DFT results

1. MoNbCN (space group P3m1): PET-OMAD-S (machine-learned potential) Voigt–Reuss–Hill shear modulus 198.0 GPa, Young's modulus (Voigt–Reuss–Hill average) 491.6 GPa, C11 544.5 GPa, C12 186.9 GPa, C13 168.7 GPa, C33 736.5 GPa
2. MgHgW2O8 (space group P2): DFT-PBEsol E_form -2.03 eV/atom
3. Ba2Ge3 (space group Imm2): DFT-r2SCAN mean density of states in a window of roughly ±0.2 eV centred on E_F 0.502 states/eV per atom
4. ordered Ga₀.₇₅Al₀.₂₅P (space group No. 38), at 1.5 GPa: SevenNet-l3i5 (machine-learned potential) volume 20.4 A^3/atom